Calculated properties

Q: What does PBEsol at r2SCAN's lattice give for interstitial O next to interstitial O in hexagonal La2O3 (space group P-3m1) (charge -2, at a 6-fold site of O, C1 symmetry)?
A: The bond length O-O (the shortest at the defect, 70-site cell, one k-point) is 1.457 Å and the mean distance from O to 3 La neighbours (for the defect's O nearest to La, 70-site cell, one k-point) is 2.573 Å.